Calculated properties

methylated amorphous SiO2 as a model for SiOCH, with 2.8 Si–CH3 nm⁻² and 1.4 OH nm⁻², reaction [C2H3O2]* + Ru(PhEt)(Et-chd) → [C2H3O2]Ru(PhEt)* + Et-chd (Ru(PhEt)(Et-chd) = (1-ethyl-1,4-cyclohexadiene)(ethylbenzene)ruthenium) at a full inhibitor layer of acetic acid (bound by AcOH + OH* → C2H3O2* + H2O; 0.7 per nm²), 1.45 nm² supercell, gas pressure 10 Pa
functional: transition-state theory on ωB97M-V//r2SCAN+rVV10
remark: not checked against measurements; crowded by its periodic images; no saddle was found; one patch of a glass that a learned potential made; the products lie above the transition state; the slab may have a lower form; with estimated vibrations
log10 of the net rate per site in s⁻¹, ignoring competing reactions (150 °C): -30.1
log10 of the net rate per site in s⁻¹, ignoring competing reactions (250 °C): -24.3
log10 of the net rate per site in s⁻¹, ignoring competing reactions (350 °C): -20.4

single Co atom on S-deficient freestanding monolayer 1T-TiS2, one S atom removed from the top surface
functional: rev-vdW-DF2 on r2SCAN+rVV10 geometries
remark: the same calculation in r2SCAN+rVV10 missed its lab check
binding energy (at its deepest site, against the free atom, positive if bound): 4.84 eV
energy relative to the free atom (at the transition state for passing through): -2.56 eV
energy relative to an adatom on the pristine sheet (at its deepest site): -0.39 eV
energy relative to an adatom on the pristine sheet (at the transition state for passing through): 1.90 eV

β-trisilicon tetranitride (P63/m, hexagonal), B_i
functional: r2SCAN with HSE06 band edges
remark: a lower state may be missing; an unsure finite-size correction; the host's gap may be too narrow
transition level above valence band (+3/+2): 1.07 eV
transition level below conduction band (+3/+2): 4.70 eV

Ge-O bond breaking by H2O in the water-solvated Ge(OH)3-OGeH3 cluster model of GeO2, 3 additional explicit water molecules, pure water, associative mechanism
functional: ωB97M-V/C-PCM//B3LYP-D4
remark: this method missed its lab check
Gibbs energy of the reactant complex relative to the separated reactants (25 °C): 21.1 kJ/mol
Gibbs energy of the first intermediate relative to the separated reactants (adduct, 25 °C): 35.4 kJ/mol
Gibbs energy of the second intermediate relative to the separated reactants (adduct, 25 °C): 70.1 kJ/mol
Gibbs energy of the third intermediate relative to the separated reactants (adduct, 25 °C): 31.7 kJ/mol
Gibbs energy of the fourth transition state relative to the separated reactants (Ge-O breaks, 25 °C): 43.0 kJ/mol
Gibbs energy of the product complex relative to the separated reactants (25 °C): 21.5 kJ/mol

zirconium disilicide (Cmcm, orthorhombic), Pt_Si, Wyckoff 4c site of Si, shortest interatomic distance 2.39 Å (to Si)
functional: RPBE + defect scattering theory
remark: not checked against measurements; may not be converged with the cell's size
residual resistivity in the dilute limit (averaged over directions): 35.1 μΩ cm per at.%

diamond cubic elemental silicon (Fd-3m, cubic), Se_Si, net charge +2 per defect, number density 1 x 10^20/cm^3, scattering by free charge carriers excluded
functional: r2SCAN + T-matrix and Boltzmann transport
remark: this method missed its lab check on dopants that give free carriers
lattice thermal conductivity at 300 K (free paths limited by boundaries to 20 nm): 13.7 W/(m K)
lattice thermal conductivity at 300 K (free paths limited by boundaries to 100 nm): 26.1 W/(m K)
lattice thermal conductivity at 300 K (free paths limited by boundaries to 1000 nm): 42.7 W/(m K)

B–Pd pair (neutral atoms, isolated), zero of energy at infinitely separated atoms, lowest electronic state obtained
functional: scalar-relativistic CCSD(T)
remark: not checked against measurements
interaction energy (1 Å apart): 28.18 eV
interaction energy (1.1 Å apart): 14.69 eV
interaction energy (1.2 Å apart): 6.732 eV
interaction energy (1.3 Å apart): 1.978 eV
interaction energy (1.4 Å apart): -0.857 eV
interaction energy (1.5 Å apart): -2.500 eV

Ar–Ru pair (neutral atoms, isolated), zero of energy at infinitely separated atoms, lowest electronic state obtained
functional: scalar-relativistic ωB97M-V
remark: not checked against measurements
interaction energy (0.25 Å apart): 8451.8 eV
interaction energy (0.3 Å apart): 5606.8 eV
interaction energy (0.35 Å apart): 3889.0 eV
interaction energy (0.4 Å apart): 2701.2 eV
interaction energy (0.45 Å apart): 1934.2 eV
interaction energy (0.5 Å apart): 1425.4 eV

model of the native oxide film on cobalt, wurtzite CoO(0001) with bridging OH at a surface density of 5.7 nm⁻², reaction [C2H3O2]* + MoO2Cl2 → Cl* + [C2H3O2]MoO2Cl* at a full inhibitor layer of acetic acid (bound by AcOH + OH* → C2H3O2* + H2O; 5.7 per nm²), less one molecule per cell,, 1.40 nm² supercell, gas pressure 10 Pa
functional: transition-state theory on HSE06-D3(BJ)//r2SCAN+rVV10
remark: not checked against measurements; from a constrained structure, not a true saddle; with estimated vibrations
log10 of the rate constant of the reaction from the adsorbed state in s⁻¹ (400 °C): 3.8

Ge (Fd-3m) doped with 0.781 at.% substitutional As (3.4×10²⁰ cm⁻³), periodic array of neutral dopants, at the undoped r2SCAN lattice, conduction band edge taken at L
functional: DFT (r2SCAN)
remark: the same calculation in HSE06 missed its lab check
change from spin-orbit coupling in the optical effective mass (undoped host with as many electrons in rigid bands): 0.0 %

the reaction MoNCl* → MoN* + Cl* on Mo/N-terminated β-Mo2N(001)
functional: rev-vdW-DF2
remark: the saddle has no imaginary mode on a rigid slab
Mo-Cl distance in the transition state (breaking bond): 3.88 Å
net Bader charge on the adsorbate in the transition state: -1.10 e
zero-point correction to the forward barrier: -0.02 eV

gas-phase abstraction from GeCl2 by SiH3 to form GeCl and SiH3Cl
functional: ωB97X-D3(BJ)
Si-Cl distance (new bond in the second product): 2.05 Å
Si-Cl Mayer bond order (new bond in the second product): 1.13
Hirshfeld charge on the Si in the second product: 0.34 e

amorphous InGaZnO_x (In/Ga/Zn molar ratio 3/1/2), O atom (bonded to 2 In and 2 Zn; 3.01 Å from the defect) at interstitial H (charge -1; as H on metal; nearest metals Zn at 1.7 Å, In at 1.9 Å, Ga at 2.4 Å, Zn at 3.2 Å and In at 3.3 Å)
functional: DFT (r2SCAN)
remark: such values missed their lab check; a learned potential made the glass; usually not the lowest form at this charge
quadrupole coupling C_Q of ¹⁷O: -2.53 MHz
field-gradient asymmetry η: 0.44

wolfram (Im-3m, cubic), rhenium on the tungsten sublattice at the γ_us configuration for (110) slip by 1/2[1-11]
functional: DFT (r2SCAN)
remark: not checked against measurements
segregation energy (on the site nearest the fault plane, negative if bound): -0.218 eV
change in the fault energy per 1% of sites (estimated for a dilute random solution): -16.7 mJ/m²

the reaction CH3CH* → CH3C* + H* on Ru(10-11)
functional: harmonic transition-state theory on optB88-vdW//rev-vdW-DF2
remark: the same calculation in rev-vdW-DF2 missed its lab check on barriers
log10 of the forward rate constant in s⁻¹ (200 °C): 12.8
log10 of the forward rate constant in s⁻¹ (300 °C): 12.9
log10 of the forward rate constant in s⁻¹ (400 °C): 13.0
log10 of the backward rate constant in s⁻¹ (300 °C, per site at unit coverages): 4.3

amorphous InGaZnO_x (In/Ga/Zn molar ratio 2/1/2), In atom (neighbours O at 2.05, 2.11, 2.16 and 2.19 Å; H at 1.87 Å; nearest metal Zn at 3.07 Å; 1.87 Å from the defect) at an O vacancy holding two H (charge 0; as two H on metals; the missing O was bonded to 3 In and 1 Ga; nearest metals Ga at 1.9 Å, In at 2.3 Å, In at 2.6 Å, In at 2.6 Å and Ga at 3.3 Å)
functional: DFT (r2SCAN)
remark: not checked against measurements; a learned potential made the glass; with the core hole its sign may differ
initial-state In 1s binding-energy shift (relative to its element's mean in the defect-free film): 0.06 eV
initial-state In 1s binding-energy shift (relative to the same atom without the defect): -0.22 eV

gas-phase reaction SnMe(NMe2)3 + NH3 → SnMe(NH2)(NMe2)2 + HNMe2
functional: transition-state theory on PBE0-D3(BJ)
remark: not checked against measurements; the barrier from the reactants' complex may be much higher
log10 of the rate per molecule in s⁻¹ under 100 Pa of the co-reactant (200 °C): -2.4
log10 of the rate per molecule in s⁻¹ under 100 Pa of the co-reactant (300 °C): -1.5
log10 of the rate per molecule in s⁻¹ under 100 Pa of the co-reactant (400 °C): -0.9

LaPd2As2 (I4/mmm), r2SCAN structure
functional: DFT (PBEsol)
ballistic conductance per area (across the (001) plane): 0.483 ×10¹⁵ S/m²
ballistic conductance per area (across the (100) plane): 0.358 ×10¹⁵ S/m²
ballistic conductance per area (across the (110) plane): 0.370 ×10¹⁵ S/m²
ballistic conductance per area (across the (101) plane): 0.385 ×10¹⁵ S/m²
ballistic conductance per area (across the (111) plane): 0.384 ×10¹⁵ S/m²

EtCp adsorbed on Rh(211)
functional: r2SCAN+rVV10//rev-vdW-DF2
remark: the same calculation in rev-vdW-DF2 missed its lab check; the slab's lower magnetic state isn't used
formation energy (against CH4(g) and H2(g)): 4.97 eV

conversion of adsorbed CH2CH(CH2)O and adsorbed oxygen into adsorbed CH2CH(CH)O and adsorbed OH on Mo(111)
functional: rev-vdW-DF2
C-H distance in the transition state (breaking bond): 1.57 Å
H-O distance in the transition state (forming bond): 1.20 Å
magnitude of the transition state's imaginary frequency (rigid slab): 1320 cm-1
net Bader charge on the adsorbate in the transition state: -2.19 e
zero-point correction to the forward barrier: -0.16 eV

Sn-alloyed polar Pca2₁ ZrO2 with Sn on 25% of cation sites, unstressed, a single quasi-random Zr24Sn8O64 supercell, uniform P reversal in which polar and spacer layers trade places
functional: DFT (r2SCAN)
remark: not checked against measurements
switching barrier: 1.2 meV per formula unit
energy of the reversed state relative to the start, with the dopants left in place: -6.6 meV per formula unit
spontaneous polarization (half the charge switched along c): 29.4 μC/cm²

a-InGaZnO4 obtained at a quenching rate of 3 K ps⁻¹, O atom (neighbours Ga at 1.85 Å (which has 4 O), In at 2.14 Å (4 O), Zn at 2.17 Å (4 O), Zn at 2.48 Å (5 O); 1.66 Å from the defect) at an O vacancy (charge +1; the missing O was bonded to 1 In, 1 Ga and 1 Zn; nearest metals In at 1.8 Å, Ga at 2.2 Å, Zn at 2.2 Å, Zn at 2.8 Å and Ga at 3.0 Å)
functional: LAK on r2SCAN geometries
remark: not checked against measurements; a learned potential made the glass; it may ionize in a larger cell; this form is never the stable one in HSE06
isotropic ¹⁷O hyperfine coupling: -79.0 MHz
principal ¹⁷O hyperfine value (smallest in size): -67.0 MHz
principal ¹⁷O hyperfine value (middle in size): -68.0 MHz
principal ¹⁷O hyperfine value (largest in size): -102 MHz

O migration toward the interior of θ-CuAl2 at its Al-terminated (001) surface, 1.4 × 10¹⁴ O atoms/cm², from the preferred adsorption site to the preferred site up to 2.15 Å below the surface
functional: rev-vdW-DF2
remark: not checked against measurements
overall barrier (without zero-point energy): 1.72 eV
zero-point correction to the barrier: -0.02 eV
rate prefactor (300 °C): 6.9e+12 s⁻¹

wurtzite gallium mononitride, Pb_Ga, net magnetization 1 μB (q = 0), 0 μB (q = -1)
functional: DFT (r2SCAN)
remark: one charge would lose its carrier to a band
mass-weighted displacement ΔQ between the charge states (0/-1): 1.40 amu^½ Å
largest displacement of an atom between the charge states (0/-1): 0.19 Å